Task: estimate the r2SCAN+rVV10 result for FeTaSe3 [P21/m].
Answer: ρ_calc 7.18 g/cc, formation energy with respect to competing phases 10 meV atom⁻¹, cohesive energy (E_coh) 4.95 eV/atom and electronic density of states at the Fermi level N(E_F) 0.10 per eV per atom

Task: estimate the r2SCAN meta-GGA result for Cs2Zn3GeSb4 [C222, no. 21].
Answer: ρ_calc 5.36 g/cc, formation energy with respect to competing phases 39 meV atom⁻¹, cohesive energy (E_coh) 2.28 eV/atom and electronic density of states at the Fermi level N(E_F) 0.31 per eV per atom

Q: What does r2SCAN+rVV10 give for Ti3NiZn2 [P4/mmm, no. 123]?
A: The ρ_calc is 6.30 g/cc, the formation energy with respect to competing phases is 40 meV atom⁻¹, the cohesive energy (E_coh) is 4.11 eV/atom and the electronic density of states at the Fermi level N(E_F) is 0.43 per eV per atom.

Task: estimate the r2SCAN meta-GGA result for NaSrFe4As4 [Cmmm, no. 65].
Answer: ρ_calc 5.36 g/cc, formation energy with respect to competing phases 3 meV atom⁻¹, cohesive energy (E_coh) 3.77 eV/atom and electronic density of states at the Fermi level N(E_F) 0.45 per eV per atom

Q: What does r2SCAN+rVV10 give for Ca4ZnO5 [R-3m, no. 166]?
A: The ρ_calc is 4.00 g/cc, the formation energy with respect to competing phases is 46 meV atom⁻¹ and the cohesive energy (E_coh) is 5.38 eV/atom.

Q: What does r2SCAN meta-GGA give for Ta12Al3BC8 [P-62m, no. 189] (NM calculation)?
A: The ρ_calc is 12.72 g/cc, the cohesive energy (E_coh) is 7.89 eV/atom and the electronic density of states at the Fermi level N(E_F) is 0.271 per eV per atom.

Q: What does r2SCAN meta-GGA give for Zn3BeTe4 [P-43m]?
A: The ρ_calc is 5.50 g/cc, the formation energy with respect to competing phases is 12 meV atom⁻¹ and the cohesive energy (E_coh) is 2.69 eV/atom.

Task: estimate the r2SCAN+rVV10 result for BaMnPF [P4/nmm, no. 129].
Answer: ρ_calc 4.95 g/cc, formation energy with respect to competing phases -19 meV atom⁻¹ and cohesive energy (E_coh) 4.79 eV/atom